Calculated properties

Q: What does r²SCAN give for Ca(SCN)2 (calcium thiocyanate) (P21/c)?
A: The density is 1.87 g cm⁻³, the energy above the convex hull of competing phases is 222 meV atom⁻¹ and the cohesive energy per atom is 5.17 eV/atom.

Q: What does r²SCAN, of the electrons alone give for Ti2O3(C2O4) (P-1)?
A: The double refraction is 0.372 and the refr. index is 2.141.

Task: estimate the r²SCAN result for Ag2LuO4Sc (P2/m).
Answer: magnetic moment 0.00 μB/atom

Task: estimate the r²SCAN result for HgI4Tl2 (I-42m).
Answer: cell volume per atom 40.9 Å³ per atom

Q: What does r²SCAN give for NaMgBN2 (I-4m2)?
A: The formation energy is -0.79 eV/atom.

Q: What does r²SCAN give for Ag5BrTe2 (Pnma)?
A: The density is 7.48 g cm⁻³ and the cohesive energy per atom is 2.72 eV/atom.

Q: What does r²SCAN give for N5NbTa2 (C2/m)?
A: The magnetic moment is 0.00 μB/atom.

Q: What does HSE give for LiBeF3 (lithium trifluoroberyllate) (R3c)?
A: The calculated minimum direct energy gap is 10.05 eV.

Task: estimate the anisotropic Eliashberg theory in r²SCAN result for Hg2Nb4O5 (P4/mmm).
Answer: anisotropic Eliashberg Tc (r2SCAN) 2.9 K

Task: estimate the r²SCAN+rVV10 result for Br2Mg9Se8 (R-3m).
Answer: calculated band gap Eg 2.60 eV

Q: What does r²SCAN+rVV10 give for Au3Cs4Pt (C2/m)?
A: The cell volume per atom is 37.5 Å³ per atom.

Q: What does r²SCAN+rVV10 give for F3SnTl (R3m)?
A: The calculated minimum direct energy gap is 2.74 eV.